{"formula": "Hf₂Al₂BaO₈", "sg": "P3̄, trigonal", "case": "at the lattice parameters of BaAl₂Ti₂O₈", "xc": "HSEsol", "theoretical minimum direct energy gap [eV]": 5.979, "directionally averaged hole effective mass (harmonic mean) [m0]": 3.755}
{"formula": "BiPTe₂S₄", "sg": "P1, triclinic", "case": "under 2 GPa", "xc": "ωB97X", "remark": "doubtful: the cells may differ in a second way, such as a distortion that only some of them made, so their differences needn't come from the stated change", "theoretical minimum direct energy gap [eV]": 6.193}